First-principles data

## chalcopyrite Ga₀.₅Al₀.₅As
HSE06 results
computed band gap: 2.1 eV